Computed values

formula  symmetry  method  remark  result
Li1 Lu1 S2  P-3m1  r2SCAN  -  hole mass (harmonic mean over directions) 0.516 m_e
NaLi2AgI4  I-42m  r2SCAN+D4  -  hole mass (harmonic mean over directions) 1.083 m_e
KScGeBr3Cl3  P1  r2SCAN  doubtful  hole mass (harmonic mean over directions) 2.762 m_e
ordered Ga0.4Al0.6P0.6Sb0.4  Imm2  r2SCAN  -  hole mass (harmonic mean over directions) 0.339 m_e
Al2 Ga1 Lu1 N4  Pmm2  PBEsol  -  hole mass (harmonic mean over directions) 1.706 m_e; shear modulus (Hill average) 71.23 GPa; Young's modulus (Hill average) 187.8 GPa; Poisson's ratio (Hill average) 0.318; longitudinal speed of sound in a polycrystal 6.604 km/s
ordered Si0.75Ge0.25S1.5Se0.5  P1  optB88-vdW  -  hole mass (harmonic mean over directions) 1.444 m_e
Ga5 In1 P7 Sc1  R3m  SG4  -  hole mass (harmonic mean over directions) 0.379 m_e
Cs2H2S  I4/mmm  PBEsol  doubtful  hole mass (harmonic mean over directions) 1.990 m_e
Ca2 O3 S3  C2  LDA  -  hole mass (harmonic mean over directions) 0.825 m_e
Cu1 Mg1 Na1 Se2  P2/c  HSE06  doubtful  hole mass (harmonic mean over directions) 0.844 m_e
Cd1 Pb3 Te4  C2/m  r2SCAN  -  hole mass (harmonic mean over directions) 0.165 m_e
Cs1 Nb1 O4 Rb2  I-42m  PBEsol  doubtful  hole mass (harmonic mean over directions) 2.887 m_e
Al1 O6 Pb2 Ta1  Pmm2  r2SCAN  -  hole mass (harmonic mean over directions) 0.508 m_e
B6NP5  Pmm2  r2SCAN+D3(BJ)-ATM  -  hole mass (harmonic mean over directions) 0.277 m_e
Ge4 Se5 Sr1  Immm  OFR2  -  hole mass (harmonic mean over directions) 0.127 m_e
ordered Cs0.75Rb0.25CaAs0.5Sb0.5  I4mm  PBEsol  doubtful  hole mass (harmonic mean over directions) 1.114 m_e
Ag2HfWO6  R-3  PBEsol  -  hole mass (harmonic mean over directions) 1.839 m_e; shear modulus (Hill average) 66.75 GPa; Young's modulus (Hill average) 179.0 GPa; elastic constant C11 290.8 GPa; elastic constant C12 128.3 GPa
Ba3 Lu2 Se6  I4/mmm  r2SCAN+D3(BJ)-ATM  -  hole mass (harmonic mean over directions) 0.557 m_e
ordered Rb0.5Cs0.5ScTe2  P-6m2  rSCAN  -  hole mass (harmonic mean over directions) 0.371 m_e
Cs1 Li1 O2 Zn1  I-4m2  PBEsol  doubtful  hole mass (harmonic mean over directions) 2.053 m_e
Cd2 Pb1 Rb2 Se4  C2/m  WC  -  hole mass (harmonic mean over directions) 0.937 m_e
BeMgZn2Te4  P-42m  PBEsol+U+D3(BJ)-ATM  -  hole mass (harmonic mean over directions) 0.348 m_e; shear modulus (Hill average) 21.43 GPa; Young's modulus (Hill average) 56.52 GPa; highest zone-centre vibration of the computed cell 439.9 cm⁻¹; energy of mixing from BeZn3Te4 and BeMg3Te4 in the P-43m structure 13.33 meV/atom; Poisson's ratio (Hill average) 0.319
Ba1 K1 Sb1  P4/nmm  WC  doubtful  hole mass (harmonic mean over directions) 1.033 m_e
Ag1 Al1 Se1 Te1  I2_12_12_1  SOGGA  -  hole mass (harmonic mean over directions) 0.313 m_e
In3 Sc2 Se6 Y1  C2/m  LDA  doubtful: the gap is so narrow that the bands may be inverted  hole mass (harmonic mean over directions) 0.195 m_e
Ca1 Mg2 O8 P2  R-3  r2SCAN  doubtful  hole mass (harmonic mean over directions) 3.354 m_e
Na2 S4 Sb1 Y1  P2/m  r2SCAN  -  hole mass (harmonic mean over directions) 0.492 m_e
Cl6 Cs1 Ge1 K1  F-43m  TM  doubtful  hole mass (harmonic mean over directions) 1.528 m_e
Mg2Ge4Te2SSe3  Cm  TM  -  hole mass (harmonic mean over directions) 0.427 m_e
HfZrPt2S6Se2  Cm  rVV10  -  hole mass (harmonic mean over directions) 0.807 m_e; shear modulus (Hill average) 26.51 GPa; Young's modulus (Hill average) 66.00 GPa; highest zone-centre vibration of the computed cell 316.2 cm⁻¹; energy of mixing from ZrPtS3Se and HfPtS3Se in the P3m1 structure 0.160 meV/atom; Poisson's ratio (Hill average) 0.245
ordered FrNaTe0.25Se0.75  I4mm  PBEsol  -  hole mass (harmonic mean over directions) 0.945 m_e; shear modulus (Hill average) 9.08 GPa; Young's modulus (Hill average) 23.40 GPa; highest zone-centre vibration of the computed cell 197.8 cm⁻¹; energy of mixing from FrNaTe and FrNaSe in the P4/nmm structure 7.914 meV/atom; Poisson's ratio (Hill average) 0.289
S3 Se3 Ti1 Zr2  R3  r2SCAN  -  hole mass (harmonic mean over directions) 0.279 m_e